First-principles data

Q: What does MS0 give for Al₇P₅Sb₂ (R3m)?
A: The calculated band-gap energy is 0.6 eV.

Task: estimate the WC result for K₂RbSc₃Se₆ (Cm) (remark: doubtful).
Answer: reciprocal of the direction-averaged inverse hole effective mass 0.448 m_e

Q: What does r²SCAN+rVV10 give for InSBr (indium sulfide bromide) (P3m1)?
A: The volume per atom is 26 Å³ per atom.

Q: What does r²SCAN give for BaSiF6 (R-3m)?
A: The formation energy from the elements is -3.8 eV per atom.
Experiment gives it a formation enthalpy of -2894 kJ/mol (298 K).

Task: estimate the PET-MAD-S 1.6 (machine-learned potential) result for Nb₃N (P6̄m2).
Answer: formation energy from the elements -0.5 eV per atom

Q: What does r²SCAN give for Sc₂SeTe (R3̄m)?
A: The density of states N(E) averaged over approximately E_F ± 0.2 eV is 0.560 states/eV per atom, the Fermi velocity averaged over the Fermi surface is 3.291 10⁵ m/s, the direction-averaged ω_p is 2.987 eV, the in-plane Drude plasma frequency is 3.447 eV, the Drude plasma frequency for light polarized along c is 1.733 eV and the orientationally averaged ρλ figure of merit is 22.24 10⁻¹⁶ Ω m².

Task: estimate the SevenNet-l3i5+D3(BJ) (machine-learned potential) result for LuNbS₄ (C2/c).
Answer: formation energy from the elements -1.4 eV per atom

Task: estimate the GGA-PBEsol result for Sn₆Si₃Ge (R3m) (external pressure of 3 GPa).
Answer: lowest optical phonon frequency at Γ (imaginary shown as negative) 25.83 cm⁻¹

Task: estimate the GGA-PBEsol result for BaMgS₂O₈ (R3̄).
Answer: K_0 55 GPa

Task: estimate the PET-MAD-S 1.6 (machine-learned potential) result for MgAg₂GeSe₄ (I4̄).
Answer: K_0 47 GPa

Q: What does GGA-PBEsol give for HfNb5 (Cmmm) (remark: without LO-TO splitting)?
A: The highest Γ-point phonon frequency is 186 cm⁻¹.

Task: estimate the DFT-LDA result for Sn₂MoSiO₆ (R3) (remark: doubtful: it includes the strain energy of another functional's geometry).
Answer: formation energy from the elements -2.1 eV per atom

Task: estimate the PET-MAD-S 1.6 (machine-learned potential) result for InAlAsSb (Pmm2) (-3.6% biaxial strain in the (100) plane).
Answer: volume per atom 27 Å³ per atom

Task: estimate the DFT-LDA result for LaAu₄In (F4̄3m) (remark: doubtful: it includes the strain energy of another functional's geometry).
Answer: formation energy from the elements -0.5 eV per atom

Task: estimate the GGA-PBEsol result for Y₃Zn₂CdIn₆ (C2/m) (+1% [010] uniaxial strain).
Answer: lowest optical phonon frequency at Γ (imaginary shown as negative) 44.27 cm⁻¹

Q: What does optB86b-vdW give for Lu₃ScS₃O₄ (Amm2)?
A: The reciprocal of the direction-averaged inverse hole effective mass is 0.794 m_e.